DFT results

formula & space group & case & functional & result \\
\hline
LuAu$_2$ & P6/mmm, no. 191 & +1.2% axial strain in the [0001] direction & HSE06 & calculated energy gap 0.00 eV \\
Ga$_2$AlN$_2$As & P3m1, no. 156 & fixed Ga$_2$AlN$_2$P cell & r2SCAN & DOS within ~0.2 eV of E$_F$ 0.128 states/eV per atom \\
SrNbPO$_2$ & P4/mmm, no. 123 & - & r2SCAN & DOS within ~0.2 eV of E$_F$ 0.078 states/eV per atom \\
Mn3Sn & Pm-3n & on the lattice of V3Sn & r2SCAN+rVV10 & net spin moment 2.68 μB/atom \\